harmonic transition-state theory on optB88-vdW//rev-vdW-DF2 gives the reaction HfH(cyclo[CCHCHCHCH])(NH)* → HfH(NH)* + cyclo[CCHCHCHCH]* on Hf/N-terminated HfN(100) (remark: the same calculation in rev-vdW-DF2 missed its lab check on barriers; a much lower path may exist) a base-10 logarithm of the forward reaction rate constant in s⁻¹ at 200 °C of -8.9, a base-10 logarithm of the forward reaction rate constant in s⁻¹ at 300 °C of -5.0, a base-10 logarithm of the forward reaction rate constant in s⁻¹ at 400 °C of -2.3 and a log10 of the reverse rate constant in s⁻¹ at 300 °C, per site at unit coverages of 6.6.
LAK on r2SCAN geometries predicts that an O atom (bonded to 4 In; to 3 In without the defect; 3.98 Å from the defect) at an O vacancy holding one H (charge -1; as H on metal; the missing O was bonded to 3 In and 1 Zn; nearest metals In at 1.6 Å, In at 2.0 Å, Zn at 2.1 Å, In at 2.7 Å and In at 3.4 Å) in amorphous In-Ga-Zn oxide (In:Ga:Zn = 5:1:3) (remark: such values missed their lab check; a learned potential made the glass; it may ionize in a larger cell; metals trap two of the electrons, and in HSE06 such forms are almost never as stable as charge +1) has a ¹⁷O quadrupole coupling C_Q (eQV_zz/h) of 3.18 MHz.
rev-vdW-DF2 predicts that Hf(CH3O)(CH3)* → Hf(CH3)* + CH3O* on the Si-terminated HfSi(210) surface (b < c < a) has a TS Hf···O distance (bond cleavage) of 3.24 Å, a modulus of the imaginary harmonic frequency of the transition structure on a rigid slab of 54 cm-1, a q_Bader(ads) at the TS of -0.20 e and a ZPVE correction to the forward barrier height of -0.01 eV.
rev-vdW-DF2 predicts that CH3CH2OH adsorbed on Ru(0001) with an O precoverage of 9.8 nm⁻² (1.02 nm² cell) has a net Bader charge of the adsorbate of 0.13 e, a work function shift upon adsorption of -1.07 eV and a highest harmonic wavenumber of the adsorbate of 3499 cm-1.
r2SCAN+rVV10 predicts that a free-standing (101) film of 5 cation layers cut from tetragonal (P42/nmc) HfO2 (indexed on a 3.6 × 3.6 × 5.2 Å cell, with 4 × (O added as a peroxide) on each face per 45 Å² cell) (remark: not checked against measurements; only metastable; rough) has an E(triplet) − E(singlet) of 3.2 eV.
r2SCAN+rVV10 gives the reaction Zn-O-H* + SiH(NMe2)3 → Zn-O-SiH(NMe2)2* + HNMe2 (next cycle's ligand exchange; following O-H* + ZnMe2 → O-ZnMe* + CH4 and then O-ZnMe* + H2O → O-Zn(OH)* + CH4; the grafted Zn is bonded to one O and one OH of the surface) on α-cristobalite SiO2(101) with 4.9 single silanols per nm² (1.63 nm² cell) (remark: the reference surface relaxed to a lower form) an E_HOMO − E_vac of the slab after the reaction step with any gaseous product removed of -5.46 eV, a lowest unoccupied orbital energy of the slab on the vacuum scale after the step, once any gaseous product has left of -1.20 eV and a μ_after − μ_before for the surface in this step (per cell, outward component, without any gaseous product) of 0.32 e Å.
ωB97M-V//r2SCAN+rVV10 predicts that CF2 adsorbed on fluorinated anatase TiO2(001), with 4.7 terminal F per nm² (coverage 0.78 per nm², intact) (remark: not checked against measurements; distant slab atoms move, so it may depend on the cell's size; the real surface's reconstruction is left out; at best metastable, as a reacted form is lower in r2SCAN+rVV10) has an adsorption energy (negative if bound) of -1.11 eV.
r2SCAN with HSE06 band edges predicts that a Ni interstitial (Ni_i) in zinc-blende cadmium monosulfide in #216 (remark: a lower state may be missing; a further charge may be stable) has a maximum stable charge state of 2 e and a lowest stable defect charge state of 0.00 e.